Calculated properties

With DD-PBE0 on HSE06 geometries, we obtain for a Cr-for-La substitution in hexagonal lanthanum oxide (No. 164) (charge -1, spin 2, about C1 symmetry, nucleus: La with 7 O at 2.34 to 2.80 Å, 4.03 Å from the atom with the most spin) (remark: hardly checked against measurements for such a metal; the isotropic part lacks core polarization) an isotropic HFCC for lanthanum-139 of 1.75 MHz and a lanthanum-139 axial hyperfine parameter b (with A∥ = a + 2b) of 0.26 MHz.